Simulation summary

PBE0-D3(BJ)//ωB97X-D3(BJ) gives the gas-phase dissociative electron attachment e⁻ + HfCl2(NMe2) → HfCl(NMe2) + Cl⁻ (remark: not checked against measurements; the spin-orbit correction may lower a closed shell slightly too much) a thermochemical threshold at 0 K of 1.83 eV.
r2SCAN+rVV10 gives the removal of one surface atom as CuCl(g) on Cu(111) + 9.1 Cl/nm² (adsorbed on the bare surface) (lateral cell area of 0.66 nm²) (remark: not checked against measurements; an upper bound) a removal energy at the easiest site found, with any ligands taken from the surface of 2.58 eV.
LAK predicts that B2 MgAu (Pm-3m) (r2SCAN structure) has a product of bulk resistivity and electron mean free path, ρ₀λ, for constant mean free path of 8.78 ×10⁻¹⁶ Ω m².
ωB97M-V//PBE0-D3(BJ) predicts that the gas-phase reaction SiMe3(NHtBu) → SiMe3(NH2) + Me2C=CH2 (remark: not checked against measurements) has a ΔH‡ (298 K), one step of 293.4 kJ mol⁻¹, an activation Gibbs energy ΔG‡ at 298 K and 1 bar for a single step of 293 kJ mol⁻¹, an activation Gibbs energy ΔG‡ at 500 K and 1 bar for a single step of 293 kJ mol⁻¹ and an activation Gibbs energy ΔG‡ at 700 K and 1 bar for a single step of 293 kJ mol⁻¹.
rev-vdW-DF2//r2SCAN+rVV10 predicts that the reaction O-H* + Ta(NMe2)5 → O-Ta(NMe2)4* + HNMe2 (Ta(NMe2)5 = pentakis(dimethylamido)tantalum) at a full inhibitor layer of acetic acid (bound by AcOH + OH* → C2H3O2* + H2O; 3.4 per nm²), less one molecule per cell, on a-SiO2 slab with 4.1 surface OH per nm² (lateral cell area: 1.45 nm²) (remark: not checked against measurements; from a constrained structure, not a true saddle; one patch of a glass that a learned potential made; the slab has a lower form) has an energy of the transition state with respect to the separated reactants of -0.37 eV, an energy barrier with respect to the adsorbed state of 0.35 eV and a TS energy on the inhibited surface relative to that on the uninhibited surface, each at its best site of 0.72 eV.
rev-vdW-DF2 gives a cluster of 3 Ir atoms on the bare (0001) surface of α-Al2O3 (unreacted with the surface) (remark: the same calculation in r2SCAN+rVV10 missed its lab check; the flat form isn't level) an energy of the heaped or upright form less the flat-lying form of 0.16 eV.
DFT-r2SCAN gives an O atom (bonded to 1 In and 2 Ga; 3.14 Å from the defect) at interstitial H (charge -1; as a hydroxyl; nearest metals Ga at 2.3 Å, Zn at 2.5 Å, Zn at 2.5 Å, Zn at 2.5 Å and Ga at 2.6 Å) in a-InGaZnO (In:Ga:Zn = 4:2:3) (remark: not checked against measurements; a learned potential made the glass; it may ionize in a larger cell; metals trap two of the electrons, and in HSE06 such forms are almost never as stable as charge +1; without the cell's charged background, about 0.2 eV higher per unit of positive charge; with the core hole its sign may differ) an initial-state contribution to the O 1s binding energy shift from the average over O atoms in the defect-free film of 0.05 eV and an O 1s binding energy shift in the initial-state approximation, relative to the same atom without the defect of -0.05 eV.
LC-ωPBE-D3(BJ)/SMD//B3LYP-D4 gives the aqueous cleavage of the Si-H bond of Si-H at a corner of a ten-atom cage cut from silicon and capped with H, as on a (111) face (a cluster model of silicon) by HF (microsolvated by 3 additional H2O, c(etchant) = 1 mol/L, direct path without an adduct) (remark: this method missed its lab check) a Gibbs energy of activation at 25 °C taken as the largest increase from the reactants or any preceding minimum of 136.5 kJ mol⁻¹ and a decadic logarithm of the Eyring–Polanyi rate per bond in s⁻¹ at 25 °C with etchant at 1 mol dm⁻³ of -11.1.
DFT-r2SCAN predicts that wurtzite GaN with Ca on 12.5% of the cation sites and Hf on 12.5% of the cation sites (stress-free, one quasi-random Ga36Ca6Hf6N48 cell, uniform polarization reversal through the layered hexagonal structure) (remark: the same calculation in r2SCAN+rVV10 missed its lab check; real films switch at far lower fields) has an intrinsic coercive field for forward switching, from the steepest slope of the energy path of 25.2 MV/cm and an ideal coercive field from the steepest point of the switching energy profile, backward of 25.3 MV/cm.
r2SCAN+rVV10 gives the reaction MoO2Cl2 → MoOCl2* + O* at a full inhibitor layer of 3-hexyne (bound by hexyne → C6H9* + ½ H2; 3.4 per nm²) on clean tungsten (110) surface (lateral cell area: 1.48 nm²) (remark: not checked against measurements; from a constrained structure, not a true saddle; the top may be a constrained point on the way into the layer) an energy of the transition state with respect to the separated reactants of -0.40 eV and a TS energy on the inhibited surface relative to that on the uninhibited surface, each at its best site of 4.63 eV.
PBEsol + Boltzmann transport with a constant mean free path gives Au5Sn (No. 155) (r2SCAN-optimized geometry) (remark: the same calculation in r2SCAN missed its lab check; the mean Hall coefficient's sign depends on the scattering that is assumed) an ordinary Hall effect (OHE) coefficient in a weak a-axis magnetic field at 295 K (negative for electrons) of 1.63 ×10⁻¹⁰ m³/C, a weak-field ordinary Hall constant at 295 K for a c-axis field (positive if hole-like) of 0.028 ×10⁻¹⁰ m³/C and an ordinary ⟨R_H⟩ (295 K, B → 0, orientation average) of 1.10 ×10⁻¹⁰ m³/C.
r2SCAN+rVV10 gives charge-compensated Al-doped tetragonal HfO2 (P42/nmc) with Al on 6.25% of cation sites and vacancies on 1.56% of O sites (coherent with the (001) plane of the polar phase at 0% biaxial strain, in its own most stable orientation, one SQS supercell (Hf30Al2O63)) (remark: the tetragonal cell is distorted, and is tetragonal only on average) a cell volume divided by the number of cation sites of 32.97 Å3 and an average in-plane normal stress, (σ_1 + σ_2)/2, tension positive of -0.2 GPa.
rev-vdW-DF2 predicts that an ordered monolayer of the thiol C12H23F3S (R-SH → RS* + ½ H2, R = 12,12,12-trifluorododecyl) on bare Mo(110) substrate (grafting density 4.09 molecules/nm², 2 per simulation cell) (remark: this kind of calculation missed its lab check; such tilts were far too large) has an average tail tilt angle from the surface normal of 43 degrees.
r2SCAN+rVV10 predicts that H2O adsorbed on a full inhibitor layer of 3-hexyne (bound by hexyne + H* → C6H11*; 2.5 per nm²) on a-HfO2 slab with 6.7 surface OH per nm² (lateral cell area: 1.19 nm²) (remark: one patch of a glass that a learned potential made) has a minimum O(molecule)–Hf(surface) distance of 2.33 angstrom, a minimum H(molecule)–O(surface) distance of 1.77 angstrom and a net Bader charge on the adsorbed molecule of 0.00 e.
HSE06+rVV10 on r2SCAN+rVV10 geometries gives Au adatom on a free-standing 1H-MoS2 monolayer with a nearest-neighbour S divacancy in the top layer (remark: the same calculation in r2SCAN+rVV10 missed its lab check) a depth of the deepest binding site below the free-atom energy (positive if bound) of 3.34 eV, a relative energy of the permeation transition state (reference: isolated atom) of 1.83 eV, an energy relative to an adatom on the pristine sheet at its deepest site of -2.54 eV and an energy at the through-sheet saddle point with respect to an adatom on the defect-free sheet of 2.63 eV.
optB88-vdW//rev-vdW-DF2 predicts that the loss of one H atom from adsorbed CH2C(CH2)CH2O to the Ru(0001) surface, leaving CH2C(CH2)CHO* and H* (remark: the same calculation in rev-vdW-DF2 missed its lab check) has a barrier height from the adsorbed reactant to the transition state of 0.38 eV.
RPBE//rev-vdW-DF2 predicts that F* on Ni/Si-terminated NiSi(111) (remark: the same calculation in rev-vdW-DF2 missed its lab check) has an adsorption energy E_ads (negative = bound) of -5.22 eV and a formation energy with HF(g) and H2(g) as reference states of -1.54 eV.
r2SCAN+rVV10 predicts that the Wulff shape of α-PbO2-type (Pbcn) SnO2 (bare, built from the faces (001), (100), (110)) (remark: not checked against measurements) has an area share of the (110) faces of 67 %, an area share of the (001) faces of 31 % and an area share of the (100) faces of 2 %.
B2GP-PLYP-D3(BJ)//ωB97X-D3(BJ) predicts that the gas-phase dissociation TaO(OMe)2 → TaO(OMe) + OCH3 (remark: not checked against measurements) has a bond strength (BDE, 0 K) of 5.14 eV.
DFT-PBEsol gives rutile TiO2 with 2 Ga for Ti and 1 O vacancy in 8 formula units (lowest arrangement found, (110) film at -2% biaxial strain, space group Cm, the ideal rutile cell's axes a ≤ b) (remark: the same calculation in PBEsol on the r2SCAN+rVV10 structure missed its lab check; for one orientation of the dopants) an ε_∞ along a of 5.88, a bb component of the electronic dielectric tensor of 5.88 and an optical dielectric constant along the c axis of 6.68.
r2SCAN+rVV10 + spin-orbit coupling predicts that carbon occupying one nitrogen site in a single layer of β-ZrNCl in vacuum (remark: such values missed their lab check) has a (2+/+) CTL above the VBM of 0.25 eV, a (2+/+) CTL below the CBM of 1.94 eV, a CTL (+2/+1) w.r.t. vacuum of -6.70 eV, a (+/−) CTL above the VBM of 0.93 eV, a (+/−) CTL below the CBM of 1.26 eV and a CTL (+1/-1) w.r.t. vacuum of -6.01 eV.
PBEsol at r2SCAN's lattice gives interstitial C (C_{i}) in beta-silicon nitride (No. 176) (charge +1, C1 symmetry, local vibrational mode: the highest of 2, mainly a stretch of N-C) a vibrational frequency in the harmonic approximation of 1349 cm-1.
ωB97M-V//ωB97X-D3(BJ) predicts that the gas-phase dissociation AlMe2(OiPr) → AlMe2 + OiPr (remark: not checked against measurements) has a bond strength (BDE, 0 K) of 5.13 eV.
r2SCAN+rVV10 gives the reaction SiCl3* → SiCl2* + Cl* (decomposition of an adsorbed fragment; the group's Cl moves to a surface Si atom that is two bonds from its site, and its Si atom bonds to a surface Si atom that is two bonds from its site) at the two atoms of one dimer (Si-SiCl3 and Si-Cl) on otherwise clean silicon (001)-(2×1) surface (2.36 nm² slab cell) a d(Cl–Si) at the TS (bond formed) of 2.12 angstrom, a TS distance between the two Si atoms that become bonded of 3.98 angstrom, a transition-state interatomic distance of the Si–Cl bond broken in the reaction of 3.66 angstrom and a lower bound on the imaginary frequency of the transition state of 85 cm-1.